magnesium cadmium zinc selenide Mg3Cd2ZnSe6 (space group P3m1, trigonal) by PBEsol => hole conductivity effective mass (directional harmonic mean) 0.373 m_0, VRH shear modulus G 15.90 GPa, polycrystalline Young's modulus (Hill) 43.22 GPa, C11 72.87 GPa, C12 42.52 GPa
ordered Cd0.75Hg0.25Te (space group R3m, rhombohedral) by r²SCAN => hole conductivity effective mass (directional harmonic mean) 0.127 m_0
C2H6Hg (space group P2_1/c, monoclinic) by r²SCAN+D3(BJ) (remark: doubtful) => hole conductivity effective mass (directional harmonic mean) 2.135 m_0
YbSbO4 (space group I4_1/amd, tetragonal) by PBEsol (remark: 4f levels left out) => hole conductivity effective mass (directional harmonic mean) 1.683 m_0, VRH shear modulus G 48.36 GPa, polycrystalline Young's modulus (Hill) 130.4 GPa, C11 236.3 GPa, C12 63.75 GPa
Mg2In2Se3Te2 (space group P-3m1, trigonal) by BEEF-vdW => hole conductivity effective mass (directional harmonic mean) 0.401 m_0
strontium calcium aluminum oxide SrCa2Al4O9 (space group R32, rhombohedral) by PBEsol => hole conductivity effective mass (directional harmonic mean) 2.408 m_0
sodium lanthanum tin oxide NaLaSn2O6 (space group P4/mmm, tetragonal) by r²SCAN (remark: doubtful) => hole conductivity effective mass (directional harmonic mean) 1.944 m_0
ordered GaP0.875Sb0.125 (space group I-42m, tetragonal), biaxial ε_∥ = -1.6%, (001) plane by TPSS => hole conductivity effective mass (directional harmonic mean) 0.206 m_0
Fr-Cu-Ag-Bi compound Fr3CuAg2Bi2 (space group C2/m, monoclinic) by r²SCAN => hole conductivity effective mass (directional harmonic mean) 0.617 m_0
Ge2Sb4SeTe7 (space group Pm) by r²SCAN+rVV10 (remark: doubtful: the gap is so narrow that the bands may be inverted) => hole conductivity effective mass (directional harmonic mean) 0.945 m_0
ordered CsCaAs0.25P0.25Sb0.5 (space group Aem2, orthorhombic) by PBEsol => hole conductivity effective mass (directional harmonic mean) 2.581 m_0, total energy with respect to the I4mm-ordered phase -3.640 meV/atom
CH7N7O4 (space group Pc), +3.6% biaxial strain in the (001) plane, other dimensions held by r²SCAN+D3(BJ) (remark: doubtful) => hole conductivity effective mass (directional harmonic mean) 5.859 m_0
delafossite silver indium oxide, strained +3.6% in shear between [11-20] and [0001] by PBEsol (remark: doubtful: the gap is so narrow that the bands may be inverted) => hole conductivity effective mass (directional harmonic mean) 1.149 m_0
C4H12F4O2Te2Ge2 (space group P-1, triclinic), at a pressure of 4.5 GPa by r²SCAN+rVV10 => hole conductivity effective mass (directional harmonic mean) 2.444 m_0
alpha-cristobalite silica (space group P4_12_12, tetragonal), strained +3% in shear between [001] and [110] by rSCAN => hole conductivity effective mass (directional harmonic mean) 1.877 m_0, energy relative to the unstrained structure 3.074 meV/atom, shear component of the stress tensor 2.285 GPa
tialite (aluminum titanate), +1% uniaxial deformation along [001] by PBEsol => hole conductivity effective mass (directional harmonic mean) 1.048 m_0, energy relative to the unstrained structure 0.639 meV/atom, stress along the uniaxial loading direction (positive for tension) 2.238 GPa
C12H12Br12 (space group P-1, triclinic) by LDA (remark: doubtful) => hole conductivity effective mass (directional harmonic mean) 2.479 m_0
In3P2As (space group P-4m2, tetragonal), P-4m2 configuration, 44% heteroatomic pairs by r²SCAN => hole conductivity effective mass (directional harmonic mean) 0.128 m_0
ordered TiFeRhGa0.5Al0.5 (space group P-4m2, tetragonal) by r²SCAN (remark: doubtful: the gap is so narrow that the bands may be inverted) => hole conductivity effective mass (directional harmonic mean) 0.202 m_0
cesium scandium cadmium chloride CsScCdCl6 (space group P312, trigonal) by r²SCAN (remark: doubtful) => hole conductivity effective mass (directional harmonic mean) 6.809 m_0
C13H16Ru (space group P2_12_12_1, orthorhombic), at a pressure of 8 GPa by HLE17 (remark: doubtful) => hole conductivity effective mass (directional harmonic mean) 5.685 m_0
anti-Ruddlesden–Popper Ca4Bi2O by PBEsol => hole conductivity effective mass (directional harmonic mean) 0.177 m_0
ordered Hg0.4Mg0.6S0.8Se0.2 (space group R3m, rhombohedral), strained +3% in shear between [11-20] and [0001] by r²SCAN => hole conductivity effective mass (directional harmonic mean) 0.361 m_0, energy relative to the unstrained structure 1.058 meV/atom, shear component of the stress tensor 0.462 GPa
ZnCdSe4 (space group P21/c) by PBEsol => hole conductivity effective mass (directional harmonic mean) 0.359 m_0, VRH shear modulus G 24.05 GPa, polycrystalline Young's modulus (Hill) 64.03 GPa, ν_VRH 0.331, speed of sound (longitudinal, polycrystalline) 3.928 km/s